Computed values

Task: estimate the DFT (r2SCAN) result for Ti$_2$CuAu (Pmma).
Answer: states at Fermi level with spin-orbit coupling 0.50 per eV per atom

Q: What does DFT (r2SCAN) give for HfPtSi$_2$ (Cmcm)?
A: The states at Fermi level with spin-orbit coupling is 0.14 per eV per atom and the cohesive energy with spin-orbit coupling is 5.89 eV/atom.

Task: estimate the DFT (r2SCAN) result for PdPt$_6$Cu (P4/mmm).
Answer: states at Fermi level with spin-orbit coupling 1.04 per eV per atom

Q: What does DFT (r2SCAN) give for Ba$_6$IrAu$_3$ (P2$_1$/c)?
A: The states at Fermi level with spin-orbit coupling is 0.59 per eV per atom.

Task: estimate the DFT (r2SCAN) result for TaV$_2$Mo$_6$ (P$\bar{1}$).
Answer: states at Fermi level with spin-orbit coupling 0.53 per eV per atom

Q: What does r²SCAN+rVV10 give for Sr2IrP (Amm2)?
A: The states at Fermi level with spin-orbit coupling is 0.29 per eV per atom.

Task: estimate the DFT (r2SCAN) result for trigonal Ba3Nb2O9Pu (P-3m1, trigonal).
Answer: states at Fermi level with spin-orbit coupling 0.23 per eV per atom

Task: estimate the DFT (r2SCAN) result for Sr6Pt2In (Immm).
Answer: states at Fermi level with spin-orbit coupling 0.61 per eV per atom

Q: What does DFT (r2SCAN) give for Ba$_4$RhBi (C2/c)?
A: The states at Fermi level with spin-orbit coupling is 0.65 per eV per atom.

Task: estimate the DFT (r2SCAN) result for Hf$_5$Sn$_2$ (Cmcm).
Answer: states at Fermi level with spin-orbit coupling 0.56 per eV per atom

Task: estimate the DFT (r2SCAN) result for La$_8$In$_2$Sn (Immm).
Answer: states at Fermi level with spin-orbit coupling 0.96 per eV per atom

Task: estimate the DFT (r2SCAN) result for ordered W$_{0.75}$Mo$_{0.25}$ (Fm$\bar{3}$m).
Answer: states at Fermi level with spin-orbit coupling 0.45 per eV per atom

Q: What does r²SCAN+rVV10 give for Ca2PtSb (P21/m)?
A: The states at Fermi level with spin-orbit coupling is 0.64 per eV per atom.

Task: estimate the DFT (r2SCAN) result for PuNi$_2$GeH (Cmcm).
Answer: states at Fermi level with spin-orbit coupling 0.71 per eV per atom

Task: estimate the DFT (r2SCAN) result for K$_4$Au$_8$Ga (C2/m).
Answer: states at Fermi level with spin-orbit coupling 0.24 per eV per atom

Q: What does DFT (r2SCAN) give for Y$_2$Pt$_4$Ga$_3$Ge (P$\bar{4}$m2)?
A: The states at Fermi level with spin-orbit coupling is 0.30 per eV per atom.

Task: estimate the DFT (r2SCAN) result for Hf$_4$CNS$_2$ (P$\bar{3}$m1).
Answer: states at Fermi level with spin-orbit coupling 0.32 per eV per atom and cohesive energy with spin-orbit coupling 6.86 eV/atom

Q: What does DFT (r2SCAN) give for SrAu$_2$GaSn (I$\bar{4}$m2)?
A: The states at Fermi level with spin-orbit coupling is 0.40 per eV per atom.

Task: estimate the DFT (r2SCAN) result for Y$_2$Cu$_3$AuAl$_4$ (P$\bar{4}$m2).
Answer: states at Fermi level with spin-orbit coupling 0.43 per eV per atom

Q: What does r²SCAN+rVV10 give for Ca$_2$Bi$_4$Sb (I4/mmm)?
A: The states at Fermi level with spin-orbit coupling is 0.45 per eV per atom.

Task: estimate the DFT (r2SCAN) result for Cr$_2$RhIr (Pmm2).
Answer: states at Fermi level with spin-orbit coupling 0.70 per eV per atom and cohesive energy with spin-orbit coupling 4.86 eV/atom

Q: What does DFT (r2SCAN) give for Pd6AgAu2 (C2/m)?
A: The states at Fermi level with spin-orbit coupling is 0.97 per eV per atom.

Q: What does DFT (r2SCAN) give for Rh$_2$Pt (Immm)?
A: The states at Fermi level with spin-orbit coupling is 1.54 per eV per atom and the cohesive energy with spin-orbit coupling is 5.25 eV/atom.

Q: What does DFT (r2SCAN) give for La$_2$PtGa$_{10}$ (I4/mmm)?
A: The states at Fermi level with spin-orbit coupling is 0.21 per eV per atom.